Simulation summary

## B2 Mn3 (space group P4/mbm, no. 127), neutral B-site vacancy (VB), supercell size: 40 atoms
DFT-PBEsol results
electronic DOS in a window of about ±0.4 eV centered on the Fermi energy: 0.948 states/eV per atom
DOS spin polarization near EF: 32.97 %
largest single-site spin moment (m_max): 1.348 Bohr magnetons

## Al1 Zn3 (space group P4/mmm, no. 123), neutral antisite Zn on the Al sublattice (ZnAl), supercell size: 32 atoms
DFT-HSE06 results
electronic DOS in a window of about ±0.4 eV centered on the Fermi energy: 0.256 states/eV per atom

## Cr3Si-type Mo3Al, Pd at the Al position (PdAl), 1 out of 8
DFT-HSE06 results
electronic DOS in a window of about ±0.4 eV centered on the Fermi energy: 0.356 states/eV per atom

## Mo2 Te8 Ti1 W1 (space group P1, no. 1), neutral antisite Ti on the Mo sublattice (TiMo) (site 1 of 2), supercell size: 24 atoms
r2SCAN+rVV10 results
electronic DOS in a window of about ±0.4 eV centered on the Fermi energy: 0.592 states/eV per atom

## Co6 Ge1 Mn4 Si1 (space group Amm2, no. 38)
DFT-r2SCAN results
electronic DOS in a window of about ±0.4 eV centered on the Fermi energy: 0.618 states/eV per atom
DOS spin polarization near EF: 34.04 %
largest single-site spin moment (m_max): 3.383 Bohr magnetons
mixing enthalpy with respect to Cmmm Mn2Co3Si and Cmmm Mn2Co3Ge: 3.456 meV/atom

## TiMn2Al (space group Fm-3m), In substituting for Al, 1 in 8
vdW-DF-cx results
remark: doubtful
electronic DOS in a window of about ±0.4 eV centered on the Fermi energy: 0.763 states/eV per atom
DOS spin polarization near EF: -73.28 %
total spin magnetic moment of the cell: 23.6 Bohr magnetons
largest single-site spin moment (m_max): 1.771 Bohr magnetons

## Li4 Pt3 Si1 (space group R32, no. 155), As at the Si position (AsSi), 1 out of 4
DFT-r2SCAN results
electronic DOS in a window of about ±0.4 eV centered on the Fermi energy: 0.245 states/eV per atom

## Hf3 Mg1 N4 (space group Pm-3m, no. 221), neutral Mg-site vacancy (VMg), supercell size: 32 atoms
DFT-PBEsol results
remark: doubtful
electronic DOS in a window of about ±0.4 eV centered on the Fermi energy: 0.125 states/eV per atom

## O1 Sn2 Ti6 (space group Fm-3m, no. 225), neutral Ti interstitial (Ti_i), supercell size: 36 atoms
DFT-HSE06 results
electronic DOS in a window of about ±0.4 eV centered on the Fermi energy: 0.645 states/eV per atom

## Fe2 Mn1 Ni5 Pt2 (space group P4/mmm, no. 123)
TM results
electronic DOS in a window of about ±0.4 eV centered on the Fermi energy: 1.104 states/eV per atom
DOS spin polarization near EF: -34.88 %
largest single-site spin moment (m_max): 3.460 Bohr magnetons

## AlB2-type YB2 (space group P6/mmm), Ba substituting for Y, 1 in 8
SG4 results
electronic DOS in a window of about ±0.4 eV centered on the Fermi energy: 0.428 states/eV per atom

## Ba4 O10 Ru3 (space group Cmce, no. 64), N at the O position (NO) (site 1 of 4), 1 out of 20
DFT-r2SCAN results
electronic DOS in a window of about ±0.4 eV centered on the Fermi energy: 0.327 states/eV per atom
DOS spin polarization near EF: -47.59 %
total spin magnetic moment of the cell: 5 Bohr magnetons
largest single-site spin moment (m_max): 0.826 Bohr magnetons

## Li2 Mn1 Sc1 Se4 (space group P2/m, no. 10), neutral Mn-site vacancy (VMn), supercell size: 32 atoms
r2SCAN+rVV10 results
electronic DOS in a window of about ±0.4 eV centered on the Fermi energy: 0.221 states/eV per atom
DOS spin polarization near EF: 46.51 %
total spin magnetic moment of the cell: 9.086 Bohr magnetons
largest single-site spin moment (m_max): 3.699 Bohr magnetons

## Pd3 Sr2 (space group C2/c, no. 15), Ca at the Sr position (CaSr), 1 out of 12
DFT-HSE06 results
electronic DOS in a window of about ±0.4 eV centered on the Fermi energy: 0.217 states/eV per atom

## Hf2 Rh1 (space group Fd-3m, no. 227)
MS-B86bl results
electronic DOS in a window of about ±0.4 eV centered on the Fermi energy: 0.875 states/eV per atom

## Pt2 Ti3 Zn1 (space group Pmma, no. 51), vanadium at the Ti position (next to 4 Pt, 4 Ti and 4 Zn), 1 out of 12
DFT-HSE06 results
electronic DOS in a window of about ±0.4 eV centered on the Fermi energy: 0.361 states/eV per atom
DOS spin polarization near EF: 9.69 %
largest single-site spin moment (m_max): 2.244 Bohr magnetons

## Sr2CuO3 (distrontium cuprate) (space group Immm, no. 71), Si at the Cu position (SiCu), 1 out of 5
DFT-HSE06 results
electronic DOS in a window of about ±0.4 eV centered on the Fermi energy: 0.071 states/eV per atom

## Hf2 Se7 Te3 Zr3 (space group P1, no. 1)
HSE06+D3(BJ) results
electronic DOS in a window of about ±0.4 eV centered on the Fermi energy: 0.103 states/eV per atom

## Au1 Ni1 Pd1 Sn2 (space group P3m1, no. 156), Pb at the Sn position (PbSn) (next to 3 Ni and 3 Pd), 1 out of 12
AM05 results
electronic DOS in a window of about ±0.4 eV centered on the Fermi energy: 0.389 states/eV per atom

## HfPd9Zn2 (space group P4/mmm), Au substituting for Pd (site 3 of 4), 1 in 18
HSE12s results
electronic DOS in a window of about ±0.4 eV centered on the Fermi energy: 0.492 states/eV per atom

## Ga1 O1 Sc3 (space group P6_3/mmc, no. 194), neutral O-site vacancy (VO), supercell size: 30 atoms
r2SCAN+rVV10 results
electronic DOS in a window of about ±0.4 eV centered on the Fermi energy: 0.844 states/eV per atom

## Ag1 Cu4 Pd1 Sn2 (space group Pm, no. 6), neutral antisite Sn on the Pd sublattice (SnPd), supercell size: 32 atoms
DFT-PBEsol results
electronic DOS in a window of about ±0.4 eV centered on the Fermi energy: 0.280 states/eV per atom

## FeRuCo6Ni6 (space group Amm2)
DFT-PBEsol results
electronic DOS in a window of about ±0.4 eV centered on the Fermi energy: 1.251 states/eV per atom
DOS spin polarization near EF: -35.72 %
largest single-site spin moment (m_max): 2.210 Bohr magnetons
mixing enthalpy with respect to I4mm RuCo3Ni3 and I4mm FeCo3Ni3: 4.471 meV/atom

## Nb3 S4 (space group P6_3/m, no. 176), Ir at the Nb position (IrNb), 1 out of 12
DFT-r2SCAN results
electronic DOS in a window of about ±0.4 eV centered on the Fermi energy: 0.385 states/eV per atom